Simulation summary

[DFT-LDA] Zn7Sb (space group P-6m2): V/N = 16.1 A^3/atom